* baddeleyite-type HfO₂, Ta_Hf–Y_Hf pair, charge -1, spin 1/2, about C1 symmetry, nucleus: O with 3 Hf at 2.11 to 2.28 Å and 1 Ta at 2.21 Å, 2.21 Å from the atom with the most spin: DD-PBE0 on HSE06 geometries (remark: the sign means little, as η is near 1) oxygen-17 quadrupole coupling constant (QCC) -1.14 MHz
* monoclinic Ga₂O₃, W_Ga, charge 0, spin 3/2, on the Ga site with 6 O at a mean 2.00 Å, about Cs symmetry, nucleus: O with 2 Ga at 1.82 Å and 1 W at 2.07 Å, 2.07 Å from the atom with the most spin: r2SCAN on HSE06 geometries oxygen-17 quadrupole coupling constant (QCC) 5.90 MHz, Voronoi spin population of the atom 0.111 electrons
* m-ZrO₂, Pt_Zr, charge -3, spin 1/2, about C1 symmetry, nucleus: O with 3 Zr at 2.03 to 2.25 Å, 5.02 Å from the atom with the most spin: r2SCAN on HSE06 geometries (remark: this charge is never the stable one) oxygen-17 quadrupole coupling constant (QCC) -0.67 MHz, Voronoi spin population of the atom 0.007 electrons
* zinc(II) oxide, Tc replacing Zn, charge +1, spin 2, about Cs symmetry, nucleus: O with 3 Zn at 1.95 to 2.03 Å and 1 Tc at 2.05 Å, 2.05 Å from the atom with the most spin, mean of 2 alike: r2SCAN on HSE06 geometries oxygen-17 quadrupole coupling constant (QCC) 0.96 MHz, Voronoi spin population of the atom 0.157 electrons
* sapphire (Al₂O₃), Tc_Al, charge +1, spin 3/2, about C3 symmetry, nucleus: O with 3 Al at 1.86 to 2.01 Å and 1 Tc at 1.96 Å, 1.96 Å from the atom with the most spin, mean of 3 alike: DD-PBE0 on HSE06 geometries (remark: the sign means little, as η is near 1) oxygen-17 quadrupole coupling constant (QCC) 2.72 MHz
* anatase TiO₂, Co_Ti, charge +1, spin 1, about Cs symmetry, nucleus: O with 1 Co at 1.77 Å and 2 Ti at 2.01 Å, 1.77 Å from the atom with the most spin: r2SCAN on HSE06 geometries (remark: a lower, rearranged state exists) oxygen-17 quadrupole coupling constant (QCC) -4.46 MHz, Voronoi spin population of the atom 0.166 electrons
* alpha-quartz GeO₂ (space group P3₁21), Al_Ge, charge 0, spin 1/2, about C1 symmetry, nucleus: O with 1 Al at 1.70 Å and 1 Ge at 1.71 Å, 2.77 Å from the atom with the most spin: r2SCAN on HSE06 geometries (remark: HSE06, which gave the structure, may spread the hole too far) oxygen-17 quadrupole coupling constant (QCC) -5.49 MHz, Voronoi spin population of the atom 0.069 electrons
* ordered Hf₀.₅Zr₀.₅O₂ (space group Pc), La_Zr–Ta_Hf pair, polar orthorhombic phase, Hf and Zr in alternate (001) planes, charge -1, spin 1/2, about C1 symmetry, nucleus: O with 1 Hf at 2.07 Å, 2 Zr at 2.19 to 2.20 Å and 1 Ta at 2.30 Å, 2.3 Å from the atom with the most spin: PBEsol on HSE06 geometries (remark: the sign means little, as η is near 1) oxygen-17 quadrupole coupling constant (QCC) 1.01 MHz